Calculated properties

r²SCAN gives monoclinic EuBS3O12 (#15) a theoretical least direct gap of 0.32 eV.